First-principles data

Compound & Space group & Theory & Result \\
\hline
ZrSn2F8 & C2/m & r²SCAN+rVV10 & electron occupation of the 2p subshell per fluorine atom 5.6; occupied F 2p band center relative to the valence band maximum -4.30 eV \\
Sr2MgReO6 & I4/m & DFT-r2SCAN & bare plasma frequency ω$_{pl}$ 1.75 eV; Fermi velocity v$_{F}$ (rms) 1.99 ×10⁵ m/s; ρλ 34.9 ×10⁻¹⁶ Ω m²; minimum plasma frequency 1.73 eV; maximum plasma frequency 1.78 eV; resistivity–mean free path product along the best axis 33.9 ×10⁻¹⁶ Ω m² \\